DFT results

* N substituting for O, with F added, near the a-SiO2/a-InGaZnO4 interface, 3.0 angstroms inside the InGaZnO4 (amorphous) from interface 1: HISS (remark: one site in one model; its depth differs with its charge; not checked against measurements) binding energy of F relative to a free F atom (positive if bound), charge state -1 before and after binding 2.17 eV
* O vacancy plus F close to the interface between Al2O3 and the (0001) face of GaN, interface 1 between GaN (Ga face, (0001)) and amorphous Al2O3, 2.7 Å into the Al2O3: HSE (remark: one site in one model; the carrier is trapped on other atoms nearby; not checked against measurements) binding energy of F relative to a free F atom (positive if bound), charge state +1 before and after binding 6.36 eV
* V_O–F complex near the interface of SiO2 with Si(001), model 3, 0.4 angstroms inside the SiO2 (amorphous) from interface 1: HSE (remark: one site in one model; not checked against measurements) binding energy of F relative to a free F atom (positive if bound), charge state +1 before and after binding 7.44 eV, BE relative to gas-phase atomic F (EF − EV = 0 in Si, positive = favorable binding) 4.89 eV
* V_O–F pair near the orthorhombic Hf0.5Zr0.5O2(100)/amorphous Al2O3 heterointerface, 0.7 angstroms inside the Al2O3 (amorphous) from interface 1: HISS (remark: one site in one model; a lower structure may be missing; not checked against measurements) binding energy (positive if bound) relative to a free F atom (Fermi level at the VBM of orthorhombic Hf0.5Zr0.5O2) 1.94 eV, binding energy (positive if bound) relative to a free F atom (Fermi level at mid-gap of orthorhombic Hf0.5Zr0.5O2) 5.17 eV
* an N vacancy with added F near the interface of h-BN on monolayer MoS2, 1.8 Å into the h-BN from interface 1: r2SCAN+rVV10 (remark: one site in one model; includes a wider rearrangement of the stack; not checked against measurements) binding energy of F relative to a free F atom (positive if bound), charge state +1 before and after binding 4.08 eV, energy released on binding a free F atom, Fermi level at the valence band maximum of monolayer MoS2 5.53 eV, F binding energy vs. the free atom, positive when bound, EF at the 1L-MoS2 mid-gap 4.67 eV
* V_N–F complex near the Si3N4/polar GaN interface, Si3N4/GaN interface 2, nitrogen-polar (000-1) orientation of the GaN, 6.0 Å into the GaN: HSE (remark: one site in one model; not checked against measurements) binding energy of F relative to a free F atom (positive if bound), charge state +2 before and after binding 6.19 eV, binding energy of F relative to a free F atom (positive if bound), charge state +1 before and after binding 3.61 eV, binding energy of F relative to a free F atom (positive if bound), charge state 0 before and after binding 4.37 eV, fluorine binding energy referenced to the free atom (Fermi energy at the GaN valence-band maximum, positive if favourable) 5.84 eV, binding energy relative to an isolated F atom with the Fermi level at midgap of GaN (positive = bound) 4.88 eV, energy released on binding a free F atom with the Fermi level at the bottom of the GaN conduction band 4.35 eV
* an N vacancy with added F near the interface of pseudomorphic Al0.25Ga0.75N on GaN(0001), 1.6 Å into the Al0.25Ga0.75N from interface 2, the N face, (000-1), of GaN against Al0.25Ga0.75N: HSE (remark: one site in one model; not checked against measurements) binding energy of F relative to a free F atom (positive if bound), charge state +2 before and after binding 6.60 eV, binding energy of F relative to a free F atom (positive if bound), charge state +1 before and after binding 4.23 eV, binding energy of F relative to a free F atom (positive if bound), charge state 0 before and after binding 5.02 eV, fluorine binding energy referenced to the free atom (Fermi energy at the GaN valence-band maximum, positive if favourable) 6.10 eV, binding energy relative to an isolated F atom with the Fermi level at midgap of GaN (positive = bound) 5.38 eV, energy released on binding a free F atom with the Fermi level at the bottom of the GaN conduction band 5.02 eV
* (Si2O)≡Si• + F near the interface of Hf0.5Zr0.5O2/SiO2 on Si(001), at a depth of 0.5 Å in Si, measured from interface 4 between its lower (001) face and SiO2: HSE (remark: one site in one model; the site was built around H, so may be tight; a lower structure may be missing; not checked against measurements) binding energy of F relative to a free F atom (positive if bound), charge state 0 before and after binding 6.23 eV, BE relative to gas-phase atomic F (EF − EV = 0 in Si, positive = favorable binding) 5.98 eV, binding energy relative to an isolated F atom with the Fermi level at Si midgap (positive = bound) 6.23 eV, fluorine binding energy referenced to the free atom for a Fermi level at the silicon conduction band edge (positive when bound) 6.20 eV